{"formula": "AgIn3Sb2Te2", "sg": "P-4m2", "xc": "hybrid DFT (HSE06)", "computed band gap [eV]": 0.5}
{"formula": "perovskite NdO3Sc(121) surface", "xc": "r2SCAN+U", "remark": "4f levels left out", "ionization potential [eV]": 6.2}
{"formula": "Si2Th(21-30) surface", "sg": "P6/mmm", "xc": "DFT (r2SCAN)", "surface energy [J/m²]": 1.0}
{"formula": "As2Ce3N2", "sg": "C2/m", "xc": "DFT (r2SCAN)", "net moment [μB per atom]": 0.0}
{"formula": "Cd3MnTe4", "sg": "Pmm2", "xc": "DFT (r2SCAN)", "volume [Å³ per atom]": 34}
{"formula": "vacancy-ordered double perovskite Rb2TeCl6", "sg": "Fm-3m", "xc": "r2SCAN+rVV10", "shear modulus [GPa]": 10, "Young's modulus [GPa]": 24}
{"formula": "Fe3Ni12Zn", "sg": "P4/mmm", "xc": "r2SCAN with spin-orbit coupling, self-consistent", "self-consistent anisotropy constant K in r2SCAN [MJ/m³]": -0.26, "self-consistent anisotropy energy per magnetic atom in r2SCAN [meV]": -0.019}
{"formula": "Cd3Ni2Tm2", "sg": "Cmmm", "xc": "DFT (r2SCAN)", "energy of formation [eV per atom]": -0.4}